compound, system, theory, remark, result
amorphous Si3N4 with 4.3 NH2 and 4.3 NH per nm², "reaction N-H* + SiHCl3 → N-SiHCl2* + HCl, 1.16 nm² cell", ωB97M-V//r²SCAN+rVV10 with a CCSD(T) cluster correction, r2SCAN+rVV10 missed its lab check on barriers; its edge-sharing tetrahedra may be unusually reactive; one patch of a glass that a learned potential made; the slab has a lower form, transition-state energy relative to the separated reactants -0.27 eV
clean copper (111) surface, "reaction Hf(OtBu)4 → Hf(OtBu)3* + OtBu* (Hf(OtBu)4 = tetrakis(tert-butoxo)hafnium) at a full inhibitor layer of ethanol (bound by EtOH → C2H5O* + ½ H2; 4.7 per nm²), 1.48 nm² cell", rev-vdW-DF2//r²SCAN+rVV10, "not checked against measurements; the inhibitors move aside, over an unknown barrier", "transition-state energy relative to the separated reactants 2.62 eV; E_a from the adsorbed state 3.35 eV; TS energy on the inhibited surface relative to that on the uninhibited surface, each at its best site 2.97 eV; energy change of reaction from isolated reactants to adsorbed products 2.42 eV"
clean cobalt (0001) surface, "reaction Ru(tmm)(CO)3 → C7H5O3Ru* + H* (by C-H scission; Ru(tmm)(CO)3 = tricarbonyl(trimethylenemethane)ruthenium) at a full inhibitor layer of acetic acid (bound by AcOH → C2H3O2* + ½ H2; 6.8 per nm²), 1.47 nm² cell", optB88-vdW//r²SCAN+rVV10, "not checked against measurements; an unconfirmed saddle; the inhibitors move aside, over an unknown barrier", "transition-state energy relative to the separated reactants 2.53 eV; E_a from the adsorbed state 3.11 eV; TS energy on the inhibited surface relative to that on the uninhibited surface, each at its best site 4.50 eV"
amorphous SiO2 with 4.1 OH per nm², "reaction O-[C8H11O2Si]* + Hf(NMe2)4 → O-Hf(NMe2)3* + [C8H11O2Si]NMe2 (Hf(NMe2)4 = tetrakis(dimethylamido)hafnium) at a full inhibitor layer of trimethoxy(phenyl)silane (bound by SiPh(OMe)3 + H* → SiC8H11O2* + CH4O; 2.1 per nm²), less one molecule per cell,, 1.45 nm² cell", ωB97M-V//r²SCAN+rVV10, "not checked against measurements; from a constrained structure, not a true saddle; one patch of a glass that a learned potential made; the reference layer relaxed to a lower form; the slab has a lower form", transition-state energy relative to the separated reactants -0.15 eV; E_a from the adsorbed state 0.97 eV